Simulation summary

## NaLiB₂C₂ (P6̄m2, hexagonal)
MS2 results
directionally averaged hole effective mass (harmonic mean): 1.345 mₑ

## KTlZn₂As₂ (P3̄m1, trigonal), in the unit cell of KTlZn₂P₂
SCAN results
directionally averaged hole effective mass (harmonic mean): 0.153 mₑ

## PICl₆ (P4̄2₁m, tetragonal)
rev-vdW-DF2 results
remark: doubtful
directionally averaged hole effective mass (harmonic mean): 6.329 mₑ

## SbNS2Cl6 (Immm)
r2SCAN+D3(BJ) results
directionally averaged hole effective mass (harmonic mean): 1.319 mₑ